Computed values

V5MoCr6 [Cmmm] | r2SCAN+SOC | MCA constant 0.0059 MJ/m³ | magnetocrystalline anisotropy (MCA) 0.0005 meV per magnetic atom
cubic Cr₄FeCuSe₄S₄ [F4̄3m] | r2SCAN meta-GGA | Curie transition temperature 162 K | θ_CW -276 K | magnon bandwidth 64 meV | spin-wave stiffness 122 meV Å² | A_exch 1.3 pJ/m; vs measured: Cu0.5Fe0.5Cr2S2Se2 (alloy, spinel, Fd-3m): Curie temperature = 290 K (polycrystal, measured at 5 kOe)
monoclinic Zn₃Se₂S [Cc] | r2SCAN meta-GGA | Zn root mean square displacement (1D RMSD) at 0 K 0.048 Å | Se root mean square displacement (1D RMSD) at 0 K 0.041 Å | S root mean square displacement (1D RMSD) at 0 K 0.049 Å
monoclinic CuIr₂Rh [C2/m] | r2SCAN meta-GGA | V_zz at the Ir nucleus 6.14 ×10²¹ V/m² | asymmetry parameter η of the Ir EFG tensor 0.14 | absolute value of the nuclear quadrupole coupling constant of iridium 121 MHz | highest Ir NQR frequency 60.8 MHz
orthorhombic AlNb₄Ti₄ [Fmmm] | r2SCAN meta-GGA (remark: With all its spins parallel, the crystal lies 7.4 meV per spin above this order in r2SCAN, which is far less than in the model. So its spins don't follow the model, and none of these values can be relied on) | θ_CW 268 K | velocity of the slowest spin waves 30 km/s
W2CoIr9 [P4/mmm] | r2SCAN+SOC | MCA constant 0.78 MJ/m³ | magnetocrystalline anisotropy (MCA) 0.83 meV per magnetic atom
amorphous LaAlO3, interstitial Ag, mean over sites | r2SCAN meta-GGA (remark: the same calculation in HSE06 failed its lab check; a learned potential made the glass) | (+3/+2) defect level above the top of the valence band 0.31 eV | (+3/+1) defect level above the top of the valence band 0.29 eV
cubic RuFeMnGe [F4̄3m] | r2SCAN+SOC | MCA constant 0.59 MJ/m³ | magnetocrystalline anisotropy (MCA) 0.094 meV per magnetic atom
CoIr4Ga3 [I4/mmm] | r2SCAN meta-GGA | absolute value of the nuclear quadrupole coupling constant of iridium 73.3 MHz | highest Ir NQR frequency 38.4 MHz
hexagonal GaMnSm₃S₇ [P6₃] | r2SCAN meta-GGA | T_MF (4f moments excluded) 342 K | magnon bandwidth 35 meV | maximum magnon propagation speed 17 km/s
Hf3Ni20B6 [Fm-3m] | r2SCAN meta-GGA | b* value 7
tetragonal IrNi₂Cr [I4̄m2], Ir-193 Moessbauer spectrometry | r2SCAN meta-GGA | Ir quadrupole splitting 0.11 mm/s | V_zz at the Ir nucleus 0.73 ×10²¹ V/m² | asymmetry parameter η of the Ir EFG tensor 0.29
rhombohedral Ga₄HgAs₄S [R3m], holes in the valence band | r2SCAN+SOC (remark: The undoped crystal's own electrons and holes change the coefficient by 10 μV/K or more up to 10¹⁸ per cm³ at 900 K, and the second set's often at heavier doping and lower temperature too. Those values hang on the gap, and on giving electrons and holes the same relaxation time. r2SCAN usually makes a gap too narrow. HSE06 gives these bands a gap of 1.01 eV) | (PF/τ)_max (600 K) 19 ×10¹⁰ W/(m K² s) | (PF/τ)_max (900 K) 39 ×10¹⁰ W/(m K² s)
orthorhombic PdY₃Ge₂ [Pnma] | r2SCAN meta-GGA | N(E_F) 0.37 per eV per atom | Sommerfeld constant without mass enhancement 5.22 mJ/(mol K²)
LiAgIrF6 [C2/c] | r2SCAN meta-GGA | V_zz at the Ir nucleus -39.8 ×10²¹ V/m² | asymmetry parameter η of the Ir EFG tensor 0.12 | absolute value of the nuclear quadrupole coupling constant of iridium 784 MHz | highest Ir NQR frequency 393 MHz
Cu6Au2Zn [C2/m], 197Au Mössbauer spectrum | r2SCAN meta-GGA | Au quadrupole splitting -1.88 mm/s | V_zz at the Au nucleus -17.4 ×10²¹ V/m² | asymmetry parameter η of the Au EFG tensor 0.33
GeSb₂Te₄ (0001)/BaO₂ (001) heterojunction | r2SCAN+rVV10 with HSE06 band edges (remark: this method missed its lab check) | CBO (GeSb₂Te₄ − BaO₂) -2.75 eV
Hg2PuF4 [C2/m] | r2SCAN+U | V_zz at the Hg nucleus -20.2 ×10²¹ V/m² | asymmetry parameter η of the Hg EFG tensor 0.72 | absolute value of the nuclear quadrupole coupling constant of mercury 189 MHz | highest Hg NQR frequency 102 MHz
CrSnSeF2 [P4/mmm] | r2SCAN meta-GGA | daylight transmission at 10 nm thickness 36 %
hexagonal PdMgY [P6̄2m], neutral vacant Y site, in the yttrium-rich limit | r2SCAN meta-GGA (remark: ends as Mg on Y's site beside a vacancy of Mg) | total magnetic moment change ΔM 0.0 Bohr magnetons
rhombohedral Co₈Zr₃Hf [R3m] | r2SCAN+SOC | MCA constant 0.27 MJ/m³ | magnetocrystalline anisotropy (MCA) 0.035 meV per magnetic atom | anisotropy field B_a 1.2 T | hardness parameter κ 1.03 | upper limit of the energy product 64 kJ/m³
hexagonal VTa₂B₆ [P6/mmm] | r2SCAN+SOC | orbital moment of V for c-axis magnetisation 0.011 Bohr magnetons
monoclinic CrGeS₃ [P2₁/m] | r2SCAN+SOC | MCA constant 0.038 MJ/m³ | magnetocrystalline anisotropy (MCA) 0.022 meV per magnetic atom
C14 Mg₂Y [P6₃/mmc], neutral vacant Y site, in the yttrium-rich limit | r2SCAN meta-GGA (remark: ends as Mg on Y's site beside a vacancy of Mg) | ΔE_f 1.6 eV